Calculated properties

formula	case	theory	remark	cell parameter a [angstrom]
NaCl-type AlN with 12.5% Mg and 4.17% W substitution on the cation sublattice	stress-free, one quasi-random Al40Mg6W2N48 cell	DFT-PBEsol	not checked against measurements	4.098